Calculated properties

crystal & system & functional & remark & result \\
\hline
disordered RuO2 on Ru(0001) with an OH density of 3.8 nm⁻² (ruthenium native-oxide model) & reaction O-H* + Hf(NEtMe)4 → O-Hf(NEtMe)3* + HNEtMe (Hf(NEtMe)4 = tetrakis(ethylmethylamido)hafnium), 1.57 nm² cell, gas at 10 Pa & transition-state theory on r2SCAN+rVV10 & this method missed its lab check on sticking probabilities; a lower path may exist; a lower, reacted state exists; a structure isn't fully relaxed; assumes that the by-product leaves before the product settles; its electronic state is in doubt; one patch of a glass that a learned potential made; with estimated vibrations & log10 of the reverse rate constant in s⁻¹ (250 °C) 7.6 \\
α-cristobalite SiO2(101) slab terminated by single silanols at a coverage of 4.9 nm⁻² & reaction O-H* + HfCp(NMe2)3 → O-Hf(C5H5)(NMe2)2* + HNMe2 (HfCp(NMe2)3 = (cyclopentadienyl)tris(dimethylamido)hafnium), 1.63 nm² cell & ωB97M-V//r2SCAN+rVV10 & not checked against measurements & reaction energy (from the separated reactants to the adsorbed products) -2.37 eV; reaction energy (from the separated reactants to the separated products) -1.59 eV; desorption energy of the gaseous product 0.78 eV \\
bare Pt(111) & HfCl4 adsorbed on a full inhibitor layer of pyridine (bound by pyridine → C5H4N* + ½ H2; 4.2 per nm²), 1.67 nm² cell & r2SCAN+rVV10 & - & shortest distance from the molecule's Hf to an inhibitor's C 2.67 Å; height of the precursor's Hf above the undisturbed layer's top heavy atom 1.8 Å; net Bader charge of the adsorbed molecule -0.10 e \\
bare TiC(100) & reaction HfCp(NMe2)3 → Hf(NMe2)3* + C5H5* (HfCp(NMe2)3 = (cyclopentadienyl)tris(dimethylamido)hafnium), 1.21 nm² cell, gas at 10 Pa & transition-state theory on r2SCAN+rVV10 & this method missed its lab check on sticking probabilities; a higher saddle may lie on the way; a structure isn't fully relaxed; the product can fall back, so it assumes a further step that takes 1 s; the saddle covers only part of the step; with estimated vibrations & log10 of the net rate per site in s⁻¹, ignoring competing reactions (150 °C) -9.4; log10 of the net rate per site in s⁻¹, ignoring competing reactions (250 °C) -11.4; log10 of the net rate per site in s⁻¹, ignoring competing reactions (350 °C) -12.8; log10 of the net rate per site in s⁻¹, ignoring competing reactions (450 °C) -13.7 \\
bare W(110) surface & reaction Hf(NMe2)4 → C8H23HfN4* + H* (by C-H scission; Hf(NMe2)4 = tetrakis(dimethylamido)hafnium) at a full inhibitor layer of pinacolborane (bound by HBpin → BC6H12O2* + ½ H2; 2.7 per nm²), 1.48 nm² cell, gas at 10 Pa & transition-state theory on r2SCAN+rVV10 & not checked against measurements; a product has no bond to the surface, and might desorb; with estimated vibrations & log10 of the reverse rate constant in s⁻¹ (250 °C) -1.8 \\
amorphous Si3N4 with 4.3 NH2 and 4.3 NH per nm², carrying the product of N-H* + Ru(cymene)(chd) → N-Ru(cymene)(chd·H)* & reaction Ru(cymene)(chd·H)* + H2 → Ru(chd·H)(H2)* + cymene (with the co-reactant's H-H bond parted), 1.16 nm² cell & rev-vdW-DF2//r2SCAN+rVV10 & not checked against measurements; its edge-sharing tetrahedra may be unusually reactive; one patch of a glass that a learned potential made; the reference surface relaxed to a lower form; the slab has a lower form; the surface rearranged as it relaxed & reaction energy (from the separated reactants to the adsorbed products) -0.44 eV; reaction energy (from the separated reactants to the separated products) 0.30 eV; desorption energy of the gaseous product 0.74 eV \\
bare cubic TaN(100), distorted & reaction Ru(EtCp)2 → Ru(EtCp)* + EtCp* (Ru(EtCp)2 = bis(ethylcyclopentadienyl)ruthenium), 1.54 nm² cell, gas at 10 Pa & transition-state theory on optB88-vdW//r2SCAN+rVV10 & r2SCAN+rVV10 missed its lab check on sticking probabilities; a higher saddle may lie on the way; a structure isn't fully relaxed; its electronic state is in doubt; the ideal slab's distortion is peculiar to this cell; the saddle may be that of another motion & Arrhenius activation energy of the reaction from the adsorbed state (250 °C) 0.81 eV; log10 of the rate constant of the reaction from the adsorbed state in s⁻¹ (250 °C) 4.6; log10 of the reverse rate constant in s⁻¹ (250 °C) -7.8; log10 of the reaction probability per collision (250 °C) -3.2 \\
pristine TiN(100) & reaction [C12H28NSi]* + Ru(EtCp)2 → EtCp* + [C12H28NSi]Ru(EtCp)* (Ru(EtCp)2 = bis(ethylcyclopentadienyl)ruthenium) at a full inhibitor layer of (dimethylamino)dimethyl(octyl)silane (bound by SiMe2(nOct)(NMe2) → SiC12H28N* + ½ H2; 1.1 per nm²), less one molecule per cell,, 1.78 nm² cell, gas at 10 Pa & transition-state theory on rev-vdW-DF2//r2SCAN+rVV10 & not checked against measurements; from a constrained structure, not a true saddle; its electronic state is in doubt; with estimated vibrations & log10 of the rate constant of the reaction from the adsorbed state in s⁻¹ (250 °C) -35.5 \\
Ge(100)-(2×1):H with one H per dimer atom & reaction Ge-H* + MoOCl4 → Ge-MoOCl3* + HCl, 1.28 nm² cell & optB88-vdW//r2SCAN+rVV10 & not checked against measurements & reaction energy (from the separated reactants to the adsorbed products) -0.64 eV; reaction energy (from the separated reactants to the separated products) -0.37 eV; desorption energy of the gaseous product 0.27 eV \\
hydroxylated monoclinic HfO2(-111) surface with 2.3 terminal and 2.3 bridging OH groups per nm² & reaction O-H* + HfCl4 → O-HfCl3* + HCl at a full inhibitor layer of butanethiol (bound by BuSH + OH* → C4H9S* + H2O; 3.8 per nm²), 1.31 nm² cell, gas at 10 Pa & transition-state theory on rev-vdW-DF2//r2SCAN+rVV10 & not checked against measurements; from a constrained structure, not a true saddle; other bonds change too; the true top may be higher; with estimated vibrations & log10 of the net rate per site in s⁻¹, ignoring competing reactions (150 °C) -10.7; log10 of the net rate per site in s⁻¹, ignoring competing reactions (250 °C) -8.9; log10 of the net rate per site in s⁻¹, ignoring competing reactions (350 °C) -7.7 \\
bare Cu(110) & MoCl5 adsorbed, 1.08 nm² cell, gas at 10 Pa & transition-state theory on optB88-vdW//r2SCAN+rVV10 & not checked against measurements & log10 of the equilibrium fractional coverage by the intact molecule, ignoring reactions (250 °C) 0.0 \\
bare Mo(110) surface & reaction [C5H14NSi]* + InCp → C5H5* + [C5H14NSi]In* (InCp = (cyclopentadienyl)indium) at a full inhibitor layer of (dimethylamino)trimethylsilane (bound by SiMe3(NMe2) → SiC5H14N* + ½ H2; 2.0 per nm²), 1.54 nm² cell, gas at 10 Pa & transition-state theory on rev-vdW-DF2//r2SCAN+rVV10 & not checked against measurements; from a constrained structure, not a true saddle; the final products' energy is unknown; with estimated vibrations & log10 of the net rate per site in s⁻¹, ignoring competing reactions (150 °C) -6.9; log10 of the net rate per site in s⁻¹, ignoring competing reactions (250 °C) -5.7; log10 of the net rate per site in s⁻¹, ignoring competing reactions (350 °C) -4.8 \\
bare Ru(0001) surface & reaction Ru(tmm)(CO)3 → C7H5O3Ru* + H* (by C-H scission; Ru(tmm)(CO)3 = tricarbonyl(trimethylenemethane)ruthenium) at a full inhibitor layer of 1,3-dimethylimidazol-2-ylidene (bound by IMe → C5H7N2* + ½ H2; 3.8 per nm²), less one molecule per cell,, 1.57 nm² cell & r2SCAN+rVV10 & not checked against measurements; the top may be a constrained point on the way into the layer & transition-state energy (relative to the separated reactants) -0.23 eV; activation barrier (from the adsorbed state) 0.64 eV \\
bare Rh(111) & reaction [C5H14NSi]* + Ru(EtCp)2 → EtCp* + [C5H14NSi]Ru(EtCp)* (Ru(EtCp)2 = bis(ethylcyclopentadienyl)ruthenium) at a full inhibitor layer of (dimethylamino)trimethylsilane (bound by SiMe3(NMe2) → SiC5H14N* + ½ H2; 2.0 per nm²), 0.99 nm² cell, gas at 10 Pa & transition-state theory on optB88-vdW//r2SCAN+rVV10 & not checked against measurements; crowded by its periodic images; from a constrained structure, not a true saddle; its electronic state is in doubt; r2SCAN+rVV10's magnetism here may be an artefact; with estimated vibrations & log10 of the rate constant of the reaction from the adsorbed state in s⁻¹ (250 °C) -45.0 \\
amorphous InGaZnO4 surface bearing 6.9 OH groups per nm² & reaction O-H* + Hf(NEtMe)4 → O-Hf(NEtMe)3* + HNEtMe (Hf(NEtMe)4 = tetrakis(ethylmethylamido)hafnium), 2.33 nm² cell, gas at 10 Pa & transition-state theory on optB88-vdW//r2SCAN+rVV10 & r2SCAN+rVV10 missed its lab check on sticking probabilities; includes a rearrangement of the surface; one patch of a glass that a learned potential made; other bonds change too; the adsorbed molecule has a nearly broken bond; the slab has a lower form & log10 of the net rate per site in s⁻¹, ignoring competing reactions (150 °C) 4.1; log10 of the net rate per site in s⁻¹, ignoring competing reactions (250 °C) 4.1; log10 of the net rate per site in s⁻¹, ignoring competing reactions (350 °C) 4.0; log10 of the net rate per site in s⁻¹, ignoring competing reactions (450 °C) 4.0 \\
OH-terminated wz-CoO(0001), 5.7 bridge-bonded OH per nm², a model for cobalt's native oxide & reaction O-H* + RuCpEt(CO)2 → O-RuEt(CO)2* + CpH (RuCpEt(CO)2 = dicarbonyl(cyclopentadienyl)(ethyl)ruthenium), 1.40 nm² cell & rev-vdW-DF2//r2SCAN+rVV10 & not checked against measurements; this method nearly closes the oxide's gap & reaction energy (from the separated reactants to the adsorbed products) -0.13 eV; reaction energy (from the separated reactants to the separated products) 0.08 eV; desorption energy of the gaseous product 0.22 eV \\
amorphous MoO3 with 4.1 OH/nm² (model of the native oxide on Mo) & reaction [C2H3O2]* + MoCl5 → Cl* + [C2H3O2]MoCl4* at a full inhibitor layer of acetic acid (bound by AcOH + OH* → C2H3O2* + H2O; 4.1 per nm²), 1.46 nm² cell, gas at 10 Pa & transition-state theory on rev-vdW-DF2//r2SCAN+rVV10 & not checked against measurements; a structure isn't fully relaxed; from a constrained structure, not a true saddle; one patch of a glass that a learned potential made; the reference layer relaxed to a lower form; with estimated vibrations & log10 of the rate constant of the reaction from the adsorbed state in s⁻¹ (400 °C) 4.0 \\
amorphous Al2O3 surface bearing 7.2 OH groups per nm² & reaction O-H* + GaCl3 → O-GaCl2* + HCl, 1.11 nm² cell, gas at 10 Pa & transition-state theory on optB88-vdW//r2SCAN+rVV10 & r2SCAN+rVV10 missed its lab check on sticking probabilities; includes a surface proton's move; one patch of a glass that a learned potential made; other bonds change too; the saddle covers only part of the step; the slab has a lower form & log10 of the rate constant of the reaction from the adsorbed state in s⁻¹ (250 °C) 0.7 \\
Si0.5Ge0.5(100), with OH on each dimer's Si and H on its Ge, on alternate sides of the row versus amorphous SiO2 with 4.1 OH per nm² & initial uptake of tricarbonyl(trimethylenemethane)ruthenium with no inhibitor, precursor at 10 Pa & transition-state theory on r2SCAN+rVV10 (no better than guessing on published processes) & this method missed its lab check on sticking probabilities; first steps on ideal surfaces, not a film's selectivity; one patch of a glass that a learned potential made; the reference surface relaxed to a lower form; the slab has a lower form; this approach missed its lab check on selectivity; uptake on hydroxylated SiGe is rough & log10 of the uptake rate on hydroxylated SiGe over that on SiO2 (150 °C) -3.6 \\
bare C54-phase TiSi2(001) & tricarbonyl(trimethylenemethane)ruthenium adsorbed on a full inhibitor layer of bis(dimethylamino)dimethylsilane (bound by SiMe2(NMe2)2 → SiC4H12N* + C2H6N*; 1.3 per nm²), 1.57 nm² cell, gas at 10 Pa & transition-state theory on optB88-vdW//r2SCAN+rVV10 & not checked against measurements; the adsorbed molecule has taken so much charge that it has all but reacted; the slab has a lower form; with estimated vibrations & log10 of the equilibrium fractional coverage by the intact molecule, ignoring reactions (250 °C) -1.7 \\
Si(100)-(2×1), with one H on each dimer atom, carrying the product of Mo(PhEt)2 → Mo(PhEt)* + PhEt (with further changes of bonds) & reaction MoH2(PhEt)* + H2 → MoH2(H2)* + PhEt, 1.18 nm² cell & optB88-vdW//r2SCAN+rVV10 & not checked against measurements; a structure isn't fully relaxed; the precursor's own reaction is doubtful & reaction energy (from the separated reactants to the separated products) 2.85 eV \\
Si0.5Ge0.5(100)-(2×1), with one H on each dimer atom & reaction MoOCl4 → MoOCl3* + Cl* (opening one of the surface's Si-Ge bonds), 1.22 nm² cell & rev-vdW-DF2//r2SCAN+rVV10 & r2SCAN+rVV10 missed its lab check on barriers; a lower path may exist; a spin crossing wasn't calculated; a structure isn't fully relaxed; its electronic state is in doubt; one random arrangement of the alloy; other bonds change too & transition-state energy (relative to the separated reactants) 0.05 eV \\
bare Co(0001) surface & reaction MoCl5 → MoCl4* + Cl* at a full inhibitor layer of trimethoxy(propyl)silane (bound by Si(nPr)(OMe)3 → SiC6H15O3* + ½ H2; 1.4 per nm²), less one molecule per cell,, 1.47 nm² cell & r2SCAN+rVV10 & an unconfirmed saddle & Bader charge of the reacting Co atom at the transition state -0.01 e; Bader charge of the reacting Mo atom at the transition state 1.32 e; Bader charge of the reacting Cl atom at the transition state -0.59 e \\